Formula & System & Theory & Remark & Cross section at the 1st of 2 maxima in the O K-edge NEXAFS spectrum [Mb] & σ$_{abs}$ at O K-edge peak 2 of 2 [Mb] \\
\hline
InGaZnO$_4$ (amorphous, quench rate = 270 K/ps) & O atom (neighbours Ga at 1.85 Å (which has 4 O), Ga at 2.01 Å (5 O), In at 2.08 Å (5 O)), defect-free, quenched sample 8, 1 eV broadening, energy scale calibrated to ZnO's measured peak & r2SCAN with half a core hole & not checked against measurements; a learned potential made the glass & 1.27 & 0.56 \\